[PBEsol] ZnGeO3 (Pnma), In_Ge defect, 1 of 8 replaced (remark: doubtful: the moment doesn't fit the electron count, so bands are partly filled on this k-mesh): total spin magnetic moment of the cell = 0.749 μB, maximum site-projected spin moment = 0.053 μB
[r²SCAN] (11-20) La5NS4 surface (R-3m), slab thickness = 6.0 Å: specific surface energy = 1.1 J/m^2
[MACE-MPA-0 (machine-learned potential)] mu-Ni7Ta6: V/N = 14 A^3/atom
[r2SCAN+rVV10] ZrNbN (P4/nmm), (100) surface, 9.9 Å film: calculated energy gap = 0.0 eV
[HSE06] (111) Zn2Ni6C surface (Fm-3m), slab thickness = 16.6 Å: calculated energy gap = 0.0 eV
[PET-MAD-S 1.6 (machine-learned potential)] Bi2In2CuAg (F222) (remark: without LO-TO splitting): highest phonon wavenumber at q = 0 (without LO–TO splitting) = 133 cm-1
[PBEsol] Au5Pd4 (Immm): ΔEf = -0.1 eV/atom
[PBEsol] Pt5Ta4 (I4/mmm): D(E) averaged from about 0.4 eV below to about 0.4 eV above EF = 0.871 states/eV per atom
[PBEsol] perovskite FeSrO3 (remark: doubtful): D(E) averaged from about 0.4 eV below to about 0.4 eV above EF = 0.260 states/eV per atom, spin polarization near the Fermi level = -33.34 %
[PBEsol] V2TaSi6 (C222), W_Ta defect, 1 of 4 replaced: substitution energy = 0.3 eV
[HSE06] (11-20) In2O3 surface (R-3), slab thickness = 5.5 Å: specific surface energy = 1.1 J/m^2
[SG4] Zn3Hg4Se2Te5 (Cm), In_Hg defect (site 3 of 4), 1 of 12 replaced (remark: doubtful: it includes the strain energy of another functional's geometry): substitution energy = 0.0 eV
[r²SCAN] NbMo7 (P4/mmm), W substituting for Mo (site 1 of 4), 1 in 28: D(E) averaged from about 0.4 eV below to about 0.4 eV above EF = 0.498 states/eV per atom
[r²SCAN] (001) InRuO4 surface (P2/c), slab thickness = 7.8 Å (remark: not the ground state): specific surface energy = 1.5 J/m^2
[HSE06] (100) Mo3TaTi surface (Fmm2), slab thickness = 9.5 Å: calculated energy gap = 0.0 eV
[PBEsol] Cu3Rh (I4/mmm): calculated energy gap = 0.0 eV
[HSE06] RhFrF6 (R-3): calculated energy gap = 2.0 eV
[PBEsol] KLi2AsBr6 (R-3), (11-20) surface, 13.4 Å film: nearest-neighbor distance averaged over all atoms = 2.627 Å, film thickness measured between the outermost atomic centers = 12.39 Å, shortest nearest-neighbor distance = 2.439 Å
[LDA] (100) NiRh surface (I41/amd), slab thickness = 9.0 Å: calculated energy gap = 0.0 eV
[Hartree-Fock] Hg5ZnTe6 (P3m1), neutral Hg vacancy (site 5 of 5), 48-atom cell (remark: doubtful: the run may have ended in a false, metastable or unconverged electronic or spin state): total spin magnetic moment of the cell = 0.500 μB, maximum site-projected spin moment = 0.086 μB
[PBEsol] MoNb4Ta2C7 (R-3m), B_C defect (site 2 of 4), x_B = 4.76%: D(E) averaged from about 0.4 eV below to about 0.4 eV above EF = 0.383 states/eV per atom
[HSE06] Al2AgNaSe4 (I-4): V/N = 26 A^3/atom
[WC] IrRhSrGe2 (I-4m2), neutral Ge_Rh defect, 25 atoms/cell: D(E) averaged from about 0.4 eV below to about 0.4 eV above EF = 0.389 states/eV per atom
[r2SCAN+SOC] (110) Al2ScLa surface (P4/mmm), slab thickness = 10.0 Å: electron work function = 2.9 eV